Calculated properties

AgIn4 (C2/m); DFT-PBEsol; avg. NN distance at the In site (12 neighbors): 3.240 Å